Computed values

When orthorhombic H6 N1 O6 P2 V1 in Cmc2₁ is calculated with r²SCAN+U+rVV10 and HSE06 (remark: signs depend on the cell's orientation), the piezoelectric stress coefficient (e15) is 0.23 C/m², the piezoelectric stress coefficient (e24) is 0.13 C/m², the piezoelectric stress coefficient (e31) is 0.10 C/m², the piezoelectric stress coefficient (e32) is 0.02 C/m² and the piezoelectric stress coefficient (e33) is 0.27 C/m².

When tetragonal Ba₂MgSi₂O₇ is calculated with DFT (r2SCAN) (remark: signs depend on the cell's orientation), the piezoelectric stress coefficient (e14) is 0.07 C/m² and the piezoelectric stress coefficient (e36) is -0.14 C/m².